{"compound": "gaseous [MoBr4]2", "method": "PBE0-D3(BJ)", "remark": "a ground state's spin is unsure", "energy of the broken-symmetry singlet relative to the quintet [kJ/mol]": 2.0}